rev-vdW-DF2 gives rhombohedral PdF3 in R-3c (remark: open d shells are described poorly without a U) a maximum phonon frequency without non-analytical term correction (NAC) of 532 cm^-1, a zero-point energy of 0.047 eV atom⁻¹ and a vibrational contribution to the molar entropy at 298 K, per mole of formula units of 104.2 J/(mol K).